At the rev-vdW-DF2 level, the band of the antisymmetric C-H stretch of CH3 bonded to C (5 modes per cell) at the reacting site before the step O-H* + O-Hf(NEtMe)3* → (O)2Hf(NEtMe)2* + HNEtMe (earlier: Hf(NEtMe)4 binds at O-H and loses NEtMe as HNEtMe) on a-SiO<sub>2</sub> (4.1 OH/nm²) (cell covering 1.5 square nanometres) (remark: one small patch, and a learned potential made the glass) shows an average bond length for the stretching mode of 1.102 angstrom.

According to DFT (PBEsol), the band of the N-H stretch of weakly hydrogen-bonded NH bonded to two Si (one mode per cell) at the reacting site after the step N-H* + SiH3(NiPr2) → N-SiH3* + HNiPr2 on β-Si<sub>3</sub>N<sub>4</sub>(0001) with surface densities of 6.0 nm⁻² for NH<sub>2</sub> and 6.0 nm⁻² for NH (cell covering 1.5 square nanometres) (remark: the product may have lower forms) has an average bond length for the stretching mode of 1.034 angstrom.

According to rev-vdW-DF2, the band of the antisymmetric C-H stretch of CH2 bonded to C and Zn (one mode per cell) at the reacting site after the step O-H* + ZnEt2 → O-ZnEt* + C2H6 on hydroxylated (-111) face of monoclinic-phase HfO<sub>2</sub> with singly coordinated OH at 2.3 nm⁻² and bridging OH at 2.3 nm⁻² (cell covering 1.3 square nanometres) (remark: the product may have lower forms) has an average bond length for the stretching mode of 1.103 angstrom.

At the r2SCAN+rVV10 level, the band of the symmetric Si-Cl stretch of Cl bonded to Si (mixed with the Si-Si stretch of Si bonded to C, two Cl and Si; one mode per cell) at the reacting site after the step Si-H* + Si(nPr)Cl3 → Si-Si(nPr)Cl2* + HCl on Si(100)-(2×1), with one H on each dimer atom (1.2 nm² cell) (remark: the product may have lower forms) shows an average bond length for the stretching mode of 2.072 angstrom, a Cartesian force constant of the bonded pair projected onto the bond axis of 12.8 eV/Å² and a relative weight of the specified vibration in the band of 48 %.

According to rev-vdW-DF2, the band of the O-H stretch of OH bonded to two Al (mixed with the O-H stretch of weakly hydrogen-bonded OH bonded to two Al; one mode per cell) at the reacting site after the step O-H* + SiH2Cl2 → O-SiH2Cl* + HCl on hydroxylated alpha-Al<sub>2</sub>O<sub>3</sub> (0001) carrying 15.3 × 10¹⁴ bridging OH/cm² (cell covering 1.4 square nanometres) (remark: the product may have lower forms) has an average bond length for the stretching mode of 0.970 angstrom.